## Co₂FePt₃ in Cmmm, double counting: fixed, bands: pbesol, kelvin: 600
PBEsol+DMFT at 600 K with a fixed double counting, paramagnetic results
PM-state E_gap (DMFT): 0.0 eV
maximum persistent local magnetic moment along one axis in the paramagnetic state (DMFT): 2.75 Bohr magnetons
largest single-axis instantaneous local moment from dynamical mean-field theory: 2.93 Bohr magnetons

## AlGeMn₆Ti₄ in Amm2
PBEsol+DMFT at 600 K with a fixed double counting, paramagnetic results
PM-state E_gap (DMFT): 0.0 eV
effective mass enhancement from dynamical mean-field theory: 2.10
Sommerfeld parameter γ per f.u. in dynamical mean-field theory (DMFT): 65.3 mJ/(mol K²)
largest single-axis instantaneous local moment from dynamical mean-field theory: 2.41 Bohr magnetons
maximum persistent local magnetic moment along one axis in the paramagnetic state (DMFT): 1.20 Bohr magnetons

## Ge₂Mn₃SnTi₃ in P6̄2m, double counting: fixed, bands: r2scan, kelvin: 600
r2SCAN+DMFT at 600 K with a fixed double counting, paramagnetic results
PM-state E_gap (DMFT): 0.0 eV
DMFT persistent local moment: 1.95 Bohr magnetons
instantaneous on-site magnetic moment m_inst (DMFT): 2.67 Bohr magnetons

## perovskite LaO₃Ti in Pnma, double counting: following, bands: pbesol, kelvin: 600
PBEsol+DMFT at 600 K, paramagnetic results
PM-state E_gap (DMFT): 0.0 eV
maximum persistent local magnetic moment along one axis in the paramagnetic state (DMFT): 0.88 Bohr magnetons
largest single-axis instantaneous local moment from dynamical mean-field theory: 1.32 Bohr magnetons
lab value: LaO3Ti (orthorhombic perovskite, Pnma): band gap = 0.2 eV (Mott gap)